{"compound": "seligmannite (PbCuAsS3)", "method": "r2SCAN meta-GGA", "energy separation between the two highest valence bands [eV]": 0.15}
{"compound": "YRu4P2", "space_group": "P42/mnm", "method": "r2SCAN meta-GGA", "lightness (L*)": 82, "a* (CIELAB colour)": -1, "CIELAB b*": 4, "metric chroma C*_ab": 4}